Crystal, Symmetry, System, Method, Result
Al4Ir2O9, P-3c1, -, HSE06, volume 9 Å³ per atom
BNb6Ti2, Cmcm, -, PBEsol, net magnetic moment 0.0 μB per atom
Cu5Sc3Se7, P3, "temperature: 300, bands: hse06, carriers: electrons, doping: 19", phonons at Γ and the response to a field (r2SCAN+rVV10), "static permittivity, as AMSET was given it 21.2; polar phonon's effective energy 29 meV"
Cu3O19Ta7, P63/mcm, -, r2SCAN+U, volume 11 Å³ per atom
CdZnTe2, R3m, "temperature: 600, bands: hse06, carriers: holes, doping: 19", r2SCAN's bands fitted to HSE06's (with spin-orbit coupling), "band gap of the bands used, in HSE06 with spin-orbit coupling 1.30 eV"
S6Sn5(33-1), C2/m, -, r2SCAN+rVV10, surface energy 0.3 J/m²
As4Br2Cl4F7ORb3, P1, -, HSE06, formation energy -1.8 eV per atom
I4MgSr, Pnma, -, r2SCAN+rVV10, formation energy -1.5 eV per atom